Simulation summary

With DFT (r2SCAN), we obtain for kagome SnFe a magnetic moment of 1.20 μB/atom. Calculations on AgWO4 [P2/c] with DFT (r2SCAN) yield a magnetic moment of 0.00 μB/atom. Calculations on CoVP [Pnma] with DFT (r2SCAN) yield a magnetic moment of 0.00 μB/atom. With DFT (r2SCAN), we obtain for Cu2V [I4/mmm] a magnetic moment of 0.00 μB/atom. With DFT (r2SCAN), we obtain for La3MnWO6S3 [P63/m] a magnetic moment of 0.00 μB/atom. Calculations on InTiSc2N [P4/mmm] with DFT (r2SCAN) yield a magnetic moment of 0.00 μB/atom. Calculations on Cu2LiK2Cl6 [C2/m] with r2SCAN+rVV10 yield a magnetic moment of 0.09 μB/atom. With r2SCAN+rVV10, we obtain for Cd3CuBr8 [C2/m] a magnetic moment of 0.00 μB/atom.